At the DFT (r2SCAN) level, tetragonal LaRhScSi₂ [I-4m2] shows an interband ε2 (0.5 eV) of 34, an interband ε2 (0.75 eV) of 29, an interband ε2 (1 eV) of 22, an interband ε2 (1.25 eV) of 13, an interband ε2 (1.5 eV) of 14 and an interband ε2 (2 eV) of 25.
At the r2SCAN+rVV10 level, tetragonal Cl₄GeTl₂ [I4/mmm] shows a nearest neighbours (Ge–Cl) of 2.56 Å and a nearest neighbours (Tl–Cl) of 3.01 Å.
At the DFT (r2SCAN) level, SrMnZrN3 [P21/m] shows a quadrupole coupling size (Mn) of 49.6 MHz, a highest NQR line (Mn) of 14.9 MHz, a field gradient Vzz (Zr) of 7.25 ×10²¹ V/m², a field gradient's asymmetry (Zr) of 0.01, a quadrupole coupling size (Zr) of 30.9 MHz and a highest NQR line (Zr) of 9.26 MHz.
According to r2SCAN+rVV10 shifted to the HSE06 gap, monoclinic O₁₃P₂Pb₈ [C2/m] has a refractive index at 589 nm (at 49° from a) of 2.31, a refractive index at 589 nm (along b) of 2.31 and a refractive index at 589 nm (at 40° from c) of 2.35.